DFT results

Formula	System	Functional	Remark	Core-level Sn 3d5/2 binding energy (from the vacuum level, calibrated to one measured line) [eV]
bare rutile SnO2(110)	surface Sn atom (bonded to 5 O; 1.6 Å below the surface's top heavy atom; one of 6 alike)	HSE06 ΔSCF on r2SCAN+rVV10 geometries	its lab check passed, but had no case like this; its calibration, in a metal, may not carry over; less sure, as electrons probably drifted into a level that the hole pulls down	494.12